Compound  Space group  Method  Remark  Mixing energy relative to Ge and C in the P63/mmc structure [meV per atom]
Ge3C5  Cm  GFN1-xTB (tight binding)  doubtful: the cell and its end members may not have kept one structure  1233